compound  space group  method  remark  top zone-centre optical mode [1/cm]
Ga2AlSb3  P31m  r2SCAN  without LO-TO splitting  314